a freestanding (001)-oriented film of θ-phase Al₂O₃ (C2/m, 6 cation layers thick) (indexed on a 11.8 × 2.9 × 5.6 Å cell, 2×1 cell, with 2 H2O taken up on each face per 34 Å² cell) was studied in one-shot HSE06 on r2SCAN+rVV10 orbitals and geometries (remark: not checked against measurements), where its energy relative to the bulk α (corundum, R-3c) phase and free H2O at 0 K equals 10.9 meV per cation and its energy of the crystal that it was cut from relative to the bulk α (corundum, R-3c) phase equals 45.1 meV per cation.